Al2NiTa6 (space group P-62m) by r2SCAN → D(EF) 0.54 per eV per atom
MnFe3P2 (space group Pm) by r2SCAN → D(EF) 0.46 per eV per atom
Cr3Tl2Te6 (space group C2/m) by r2SCAN+rVV10 → D(EF) 0.28 per eV per atom
half-Heusler BiPdHo by r2SCAN → D(EF) 0.006 per eV per atom
CuCa8N2 (space group C2/m) by r2SCAN → D(EF) 0.49 per eV per atom
RhCaAs2 (space group P4/nmm) by r2SCAN → D(EF) 0.51 per eV per atom
Y2FeIr4B4 (space group Fmmm) by r2SCAN → D(EF) 0.17 per eV per atom
NbTa2In2Se6 (space group R32) by r2SCAN → D(EF) 0.30 per eV per atom
Ga2Zn2Sr (space group I4/mmm) by r2SCAN → D(EF) 0.31 per eV per atom
AgPd6Co (space group P4/mmm) by r2SCAN → D(EF) 1.03 per eV per atom
Al9Ru2Ca (space group P6/mmm) by r2SCAN → D(EF) 0.23 per eV per atom
Ca7Bi3N2 (space group I4/mmm) by r2SCAN+rVV10 → D(EF) 0.27 per eV per atom
AgNiSc2 (space group Fm-3m) by r2SCAN → D(EF) 0.74 per eV per atom
GaPt4Pd4 (space group I4/mmm) by r2SCAN → D(EF) 1.03 per eV per atom
ZnIrNiBa (space group R3m) by r2SCAN → D(EF) 0.60 per eV per atom
NbPd12Cu3 (space group P4/mmm) by r2SCAN → D(EF) 0.79 per eV per atom